Computed values

WC run on YSc4 (I4/m), (110) slab, thickness t = 15.5 Å finished: density of states within about 0.2 eV of the Fermi level = 2.026 states/eV per atom
r2SCAN run on CoPt4Zn (P4/mmm) finished: density of states within about 0.2 eV of the Fermi level = 0.567 states/eV per atom, spin polarisation near the Fermi level = -36.83 %, largest spin moment on one atom = 2.184 μB
vdW-DF-cx run on LaRhNiSnAs (P4/nmm) finished: density of states within about 0.2 eV of the Fermi level = 0.635 states/eV per atom
PBEsol run on Ru2CoAl2 (I4/mmm), (001) slab, thickness t = 14.0 Å finished: density of states within about 0.2 eV of the Fermi level = 0.862 states/eV per atom, spin polarisation near the Fermi level = -26.76 %, largest spin moment on one atom = 1.843 μB, magnetocrystalline anisotropy (positive for an easy axis) = 0.056 meV/atom, orbital moment of the most magnetic element = 0.100 μB
LDA run on palladium sulfide (P63/mmc), (11-20) slab, thickness t = 9.0 Å finished: density of states within about 0.2 eV of the Fermi level = 0.550 states/eV per atom
PBEsol run on Ti4InGeN2 (P-6m2) finished: density of states within about 0.2 eV of the Fermi level = 0.528 states/eV per atom, shear modulus (Hill average) = 91.19 GPa, Young's modulus (Hill average) = 231.2 GPa, elastic constant C11 = 263.0 GPa, elastic constant C12 = 101.2 GPa, elastic constant C13 = 122.9 GPa
r2SCAN run on Cs2TcF6 (P-3m1) (remark: doubtful: the average over energy may be far from the value at the Fermi level itself, and can even change the other way) finished: density of states within about 0.2 eV of the Fermi level = 1.830 states/eV per atom
HSE06 run on Ti4CuGaN2 (P-6m2), (11-20) surface, 5.9 Å film finished: density of states within about 0.2 eV of the Fermi level = 0.426 states/eV per atom
r2SCAN run on Zr4VN4 (I4/m) finished: density of states within about 0.2 eV of the Fermi level = 0.372 states/eV per atom
r2SCAN+SOC run on Ce2Pd2Pb (P4/mbm) finished: density of states within about 0.2 eV of the Fermi level = 2.737 states/eV per atom
LDA run on ScHfCo2 (P4/mmm), (110) surface, 6.6 Å film (remark: doubtful) finished: density of states within about 0.2 eV of the Fermi level = 0.790 states/eV per atom
WC run on TiNbAl6 (C2/m) finished: density of states within about 0.2 eV of the Fermi level = 0.337 states/eV per atom
vdW-DF2 run on BaWFeP2 (I-4m2), (100) slab, thickness t = 5.8 Å finished: density of states within about 0.2 eV of the Fermi level = 0.639 states/eV per atom, spin polarisation near the Fermi level = -10.06 %, largest spin moment on one atom = 2.204 μB
r2SCAN run on YNiSiN (P4/nmm), (100) slab, thickness t = 7.2 Å finished: density of states within about 0.2 eV of the Fermi level = 0.540 states/eV per atom
HSE06 run on Ag8Cu (R-3), (0001) surface, 6.9 Å film (remark: doubtful) finished: density of states within about 0.2 eV of the Fermi level = 0.236 states/eV per atom
HSE06 run on Au3Ag6In2, (001)-oriented slab, ~10 Å thick, indexed on the ordered crystal's axes (remark: doubtful) finished: density of states within about 0.2 eV of the Fermi level = 0.255 states/eV per atom